First-principles data

We ran r²SCAN on Mo2Cr3Fe (R-3m) (-3% uniaxial strain along [11-20]) and found that its volume is 12 Å³/atom.
We ran EAM (force field) on AlCuNiW (F-43m, cubic) and found that its volume is 14 Å³/atom.